| Crystal | Case | Functional | Remark | Density of atomic contacts across the interface between film-side Hf and electrode-side O [per nm²] | Minimum distance between Hf in the film and O in the electrode [Å] | Average length of interfacial contacts between Hf atoms of the film and O atoms of the electrode [Å] | Density of atomic contacts across the interface between film-side Zr and electrode-side Ru [per nm²] | Minimum distance between Zr in the film and Ru in the electrode [Å] | Average length of interfacial contacts between Zr atoms of the film and Ru atoms of the electrode [Å] |
|---|---|---|---|---|---|---|---|---|---|
| shorted capacitor of tetragonal (P42/nmc) Hf0.5Zr0.5O2 (100) between O-ended RuO2(100) electrodes | 8 cation planes thick, ordered alloy, clamped to the polar phase's lattice, pseudocubic indices, fourfold axis in the plane along the polar phase's long axis, rutile RuO2 strained to fit the film, abrupt single-domain model, at the narrower of its two interfaces | r2SCAN+rVV10 | not checked against measurements; an electrode reconstructed; the film reconstructed here | 3.8 | 2.08 | 2.21 | 6.3 | 2.87 | 3.18 |